First-principles data

Q: What does CCSD(T)//ωB97X-D3(BJ) give for the gas-phase ion-pair formation e⁻ + ZrCl2(NMe2) → ZrCl2⁺ + NMe2⁻ + e⁻ (remark: not checked against measurements)?
A: The thermochemical threshold energy at 0 K is 11.01 eV.

Q: What does B2GP-PLYP-D3(BJ)//ωB97X-D3(BJ) give for the gas-phase dissociative ionization e⁻ + GaMe2(NMe3) → GaMe2 + NMe3⁺ + 2 e⁻ (remark: not checked against measurements)?
A: The thermochemical threshold energy at 0 K is 8.50 eV.

Q: What does B2GP-PLYP-D3(BJ)//ωB97X-D3(BJ) give for the gas-phase dissociative ionization e⁻ + Hdmap → (CH3)2NCH2CHCH3 + OH⁺ + 2 e⁻ (parent molecule: 1-dimethylamino-2-propanol) (remark: this method's mean absolute error is over its lab check's limit)?
A: The thermochemical threshold energy at 0 K is 16.96 eV.

Q: What does CCSD(T)//ωB97X-D3(BJ) give for electron-impact ion-pair formation from gas-phase SiHBr3 giving SiBr3⁺ and H⁻ (remark: not checked against measurements)?
A: The thermochemical threshold energy at 0 K is 10.62 eV.

Task: estimate the ωB97M-V//ωB97X-D3(BJ) result for the gas-phase ion-pair formation e⁻ + Si(NMe2)2(OMe) → Si(NMe2)(OMe)⁺ + NMe2⁻ + e⁻ (remark: not checked against measurements).
Answer: thermochemical threshold energy at 0 K 9.38 eV

Q: What does PBE0-D3(BJ)//ωB97X-D3(BJ) give for electron-impact ion-pair formation from gas-phase TiCl3I giving TiCl2I⁺ and Cl⁻ (remark: not checked against measurements)?
A: The thermochemical threshold energy at 0 K is 9.00 eV.

Task: estimate the PBE0-D3(BJ)//ωB97X-D3(BJ) result for the gas-phase dissociative electron attachment e⁻ + TaCl4(StBu) → TaCl4⁻ + StBu (remark: not checked against measurements; a ground state's spin is unsure).
Answer: thermochemical threshold energy at 0 K 0.96 eV

Q: What does ωB97M-V//ωB97X-D3(BJ) give for the gas-phase dissociative ionization e⁻ + PCl → P⁺ + Cl + 2 e⁻ (remark: not checked against measurements)?
A: The thermochemical threshold energy at 0 K is 13.69 eV.

Q: What does B2GP-PLYP-D3(BJ)//ωB97X-D3(BJ) give for the gas-phase ion-pair formation e⁻ + Cl2O → ClO⁺ + Cl⁻ + e⁻ (remark: not checked against measurements)?
A: The thermochemical threshold energy at 0 K is 8.58 eV.

Task: estimate the B2GP-PLYP-D3(BJ)//ωB97X-D3(BJ) result for the gas-phase dissociative ionization e⁻ + SbPhCl2 → SbCl2 + Ph⁺ + 2 e⁻ (remark: not checked against measurements).
Answer: thermochemical threshold energy at 0 K 11.17 eV

Q: What does PBE0-D3(BJ)//ωB97X-D3(BJ) give for the formation of the H⁺/OH⁻ ion pair in electron collisions with free H2O molecules (remark: not checked against measurements)?
A: The thermochemical threshold energy at 0 K is 16.93 eV.

Task: estimate the CCSD(T)//ωB97X-D3(BJ) result for the gas-phase dissociative electron attachment e⁻ + MoO2Et → MoO2⁻ + C2H5 (remark: not checked against measurements; some of this molecule's thresholds have a large triples correction).
Answer: thermochemical threshold energy at 0 K 1.09 eV

Q: What does ωB97M-V//ωB97X-D3(BJ) give for the gas-phase dissociative electron attachment e⁻ + SeCl(SMe) → SeCl⁻ + SMe (remark: not checked against measurements)?
A: The thermochemical threshold energy at 0 K is -0.01 eV.

Task: estimate the B2GP-PLYP-D3(BJ)//ωB97X-D3(BJ) result for the MoO2 + Cl⁺ + 2e⁻ channel in the electron ionization of gas-phase MoO2Cl (remark: not checked against measurements).
Answer: thermochemical threshold energy at 0 K 17.51 eV

Task: estimate the ωB97M-V//ωB97X-D3(BJ) result for the electron-induced breakup of a free Te(SH) molecule into atomic tellurium, the SH⁺ cation and 2 outgoing electrons (remark: not checked against measurements).
Answer: thermochemical threshold energy at 0 K 12.65 eV

Task: estimate the PBE0-D3(BJ)//ωB97X-D3(BJ) result for the gas-phase electron-impact dissociative ionization e + RhOCl → RhCl⁺ + O + 2e (remark: not checked against measurements).
Answer: thermochemical threshold energy at 0 K 12.63 eV

Task: estimate the B2GP-PLYP-D3(BJ)//ωB97X-D3(BJ) result for the gas-phase dissociative ionization e⁻ + Rh(acac)2 → Rh(acac)⁺ + acac + 2 e⁻ (acac: acetylacetonato) (remark: not checked against measurements).
Answer: thermochemical threshold energy at 0 K 11.07 eV

Task: estimate the ωB97M-V//ωB97X-D3(BJ) result for the gas-phase dissociative ionization e⁻ + SnMe3(OCH2CF3) → SnMe3 + OCH2CF3⁺ (rearranged) + 2 e⁻ (remark: not checked against measurements).
Answer: thermochemical threshold energy at 0 K 11.55 eV

Task: estimate the B2GP-PLYP-D3(BJ)//ωB97X-D3(BJ) result for the gas-phase ion-pair formation e⁻ + GaHBr → GaBr⁺ + H⁻ + e⁻ (remark: not checked against measurements).
Answer: thermochemical threshold energy at 0 K 9.95 eV

Task: estimate the ωB97M-V//ωB97X-D3(BJ) result for the NH2⁻ + P DEA channel of gaseous P(NH2) (remark: not checked against measurements; a ground state's spin is unsure).
Answer: thermochemical threshold energy at 0 K 2.55 eV

Q: What does r2SCAN-D4//ωB97X-D3(BJ) give for the gas-phase electron-impact dissociative ionization e + SeOF2 → SeOF⁺ + F + 2e (remark: not checked against measurements)?
A: The thermochemical threshold energy at 0 K is 13.66 eV.

Task: estimate the B2GP-PLYP-D3(BJ)//ωB97X-D3(BJ) result for the SiCl(C2H4) + Cl⁺ + 2e⁻ channel in the electron ionization of gas-phase SiCl2(C2H4) (remark: not checked against measurements).
Answer: thermochemical threshold energy at 0 K 17.40 eV

Q: What does CCSD(T)//ωB97X-D3(BJ) give for the gas-phase dissociative ionization e⁻ + Ir(PMe3) → Ir⁺ + PMe3 + 2 e⁻ (remark: not checked against measurements; a large triples correction; a ground state's spin is unsure)?
A: The thermochemical threshold energy at 0 K is 11.51 eV.

Q: What does B2GP-PLYP-D3(BJ)//ωB97X-D3(BJ) give for the gas-phase ion-pair formation e⁻ + SbH2(tBu) → SbH(tBu)⁺ (rearranged) + H⁻ + e⁻ (remark: not checked against measurements)?
A: The thermochemical threshold energy at 0 K is 9.75 eV.